Calculated properties

When a (010) slab of TiMo₆ [Fmmm, orthorhombic] (11.1 Å thick) is calculated with DFT-r2SCAN, the work function is 4.58 eV.
When ScZrTi₂P₂ [I4mm, tetragonal] is calculated with DFT-HSE06 (remark: doubtful: it includes the strain energy of another functional's geometry), the formation energy is -1.28 eV/atom.
We ran DFT-PBEsol on the (110) surface of Ta2MoGa [P4/mmm] (7.0 Å film) and found that its work function is 4.97 eV.
When WTa₂Nb₄ [C2/m, monoclinic] is calculated with DFT-PBEsol, the calculated band gap is 0.00 eV.
We ran SevenNet-l3i5 (machine-learned potential) on PtCu₄Ga [P3̄m1, trigonal] and found that its lowest optical phonon at the zone centre (negative if imaginary) is 71.51 cm⁻¹.
We ran DFT-PBEsol on a (010) slab of HfNiP [Pnma, orthorhombic] (3.7 Å thick) and found that its density of states within about 0.2 eV of the Fermi level is 0.751 states/eV per atom.
When neutral antisite S on the N sublattice in Y₄CNS₂ [P3̄m1, trigonal] (32 atoms per supercell) is calculated with OFR2, the density of states within about 0.4 eV of the Fermi level is 0.238 states/eV per atom.
We ran DFT (LDA) on KAg2 [P63/mmc] and found that its density of states within about 0.4 eV of the Fermi level is 0.265 states/eV per atom.
We ran DFT-PBEsol on the (100) surface of MoCo2Pt [I-4m2] (7.3 Å film) and found that its surface energy is 3.04 J/m2.
When a (101) slab of TbCuSb₂ [P4/nmm, tetragonal] (7.8 Å thick) is calculated with DFT-PBEsol, the work function is 4.48 eV.
We ran DFT-r2SCAN on Te substituting for Ag in delafossite AgInO2 [R-3m] (25% Te) and found that its lattice constant a is 3.272 Å, its lattice constant c is 19.40 Å, its mean distance from the doped site to its 2 nearest neighbours is 2.161 Å and its change in volume per atom is 1.620 %.
We ran HSE12 on the (11-20) surface of TlCdCrCl6 [P312] (6.5 Å film) and found that its ionization potential is 8.23 eV.
We ran SCAN+rVV10 on As replacing N in La₆In₂N [Fm3̄m, cubic] (substitution level 1/4) and found that its density of states within about 0.4 eV of the Fermi level is 0.931 states/eV per atom.
When CoRh₇Al₈ [I4/mmm, tetragonal] (small pair separation) is calculated with HISS, the density of states within about 0.4 eV of the Fermi level is 0.185 states/eV per atom.
We ran DFT-r2SCAN on Ti replacing vanadium (site 2 of 3) in V₂O₃ [R3̄, rhombohedral] (25% Ti doping) (remark: doubtful: it relaxed to a cell whose proportions differ from the given one's by over 8%) and found that its density of states within about 0.4 eV of the Fermi level is 0.398 states/eV per atom, its spin polarisation near the Fermi level is 96.99 %, its net spin moment of the cell is 7 μB and its largest spin moment on one atom is 1.945 μB.
When a (001) slab of ReSeTe [F4̄3m, cubic] (15.3 Å thick) is calculated with DFT-PBEsol, the surface energy is 0.63 J/m2.